Simulation summary

Ca2MnO3 [P-3m1, no. 164], bismuth on the manganese site (Bi_Mn), 1 in 4 by PBEsol+DMFT -> largest long-lived d-shell local moment in the paramagnetic state 4.865 Bohr magnetons, largest instantaneous d-shell magnetic moment 4.879 Bohr magnetons
VCrFeGa [F-43m, no. 216], lithium on the gallium site (Li_Ga), 1 in 8 by PBEsol+DMFT -> largest long-lived d-shell local moment in the paramagnetic state 2.068 Bohr magnetons, largest instantaneous d-shell magnetic moment 2.754 Bohr magnetons
D019 MoCo3 by PBEsol+DMFT -> largest long-lived d-shell local moment in the paramagnetic state 0.250 Bohr magnetons, largest instantaneous d-shell magnetic moment 1.772 Bohr magnetons
Co2B (dicobalt boride) [I4/mcm, no. 140], silicon on the cobalt site (Si_Co), 25% Si by PBEsol+DMFT -> largest long-lived d-shell local moment in the paramagnetic state 0.239 Bohr magnetons, largest instantaneous d-shell magnetic moment 1.402 Bohr magnetons
BaCo2S3 [Cmcm] by PBEsol+DMFT -> largest long-lived d-shell local moment in the paramagnetic state 0.839 Bohr magnetons, largest instantaneous d-shell magnetic moment 1.671 Bohr magnetons
FePdNi4 [C2/m] by PBEsol+DMFT -> largest long-lived d-shell local moment in the paramagnetic state 2.608 Bohr magnetons, largest instantaneous d-shell magnetic moment 2.811 Bohr magnetons
L21 MnCo2Si, germanium on the manganese site (Ge_Mn), 1 in 8 by PBEsol+DMFT -> largest long-lived d-shell local moment in the paramagnetic state 3.323 Bohr magnetons, largest instantaneous d-shell magnetic moment 3.516 Bohr magnetons
FePdAl2(110) slab [P4/mmm, no. 123], 8.3 Å film by PBEsol+DMFT -> largest long-lived d-shell local moment in the paramagnetic state 1.150 Bohr magnetons, largest instantaneous d-shell magnetic moment 1.971 Bohr magnetons, quasiparticle mass enhancement factor m*/m_b 1.989
ScMn2Ga4 [I4/mmm, no. 139] by PBEsol+DMFT -> largest long-lived d-shell local moment in the paramagnetic state 2.469 Bohr magnetons, largest instantaneous d-shell magnetic moment 2.974 Bohr magnetons
Fe3PtNi8 [P2/m, no. 10] by PBEsol+DMFT -> largest long-lived d-shell local moment in the paramagnetic state 2.584 Bohr magnetons, largest instantaneous d-shell magnetic moment 2.790 Bohr magnetons
VInF3 [Pm-3m, no. 221] by PBEsol+DMFT -> largest long-lived d-shell local moment in the paramagnetic state 2.950 Bohr magnetons, largest instantaneous d-shell magnetic moment 2.990 Bohr magnetons
TiS3 (titanium trisulfide) [Cmcm, no. 63], nanosheet, 1 layer by PBEsol+DMFT -> largest long-lived d-shell local moment in the paramagnetic state 0.000 Bohr magnetons, largest instantaneous d-shell magnetic moment 1.485 Bohr magnetons
Pt3Ni7(110) slab [Pmm2, no. 25], 4.2 Å film by PBEsol+DMFT -> largest long-lived d-shell local moment in the paramagnetic state 0.695 Bohr magnetons, largest instantaneous d-shell magnetic moment 1.081 Bohr magnetons, quasiparticle mass enhancement factor m*/m_b 3.054
MnCr2O8 [P-3], sheet, 2 layers by PBEsol+DMFT -> largest long-lived d-shell local moment in the paramagnetic state 2.819 Bohr magnetons, largest instantaneous d-shell magnetic moment 3.050 Bohr magnetons
Mg6MnO8 [Fm-3m, no. 225] by PBEsol+DMFT -> largest long-lived d-shell local moment in the paramagnetic state 2.992 Bohr magnetons, largest instantaneous d-shell magnetic moment 3.191 Bohr magnetons
Ru2Al3 [I4/mmm], Pt substituting for Al (next to 6 Al and 8 Ru), 1 in 15 by PBEsol+DMFT -> largest long-lived d-shell local moment in the paramagnetic state 0.035 Bohr magnetons, largest instantaneous d-shell magnetic moment 1.397 Bohr magnetons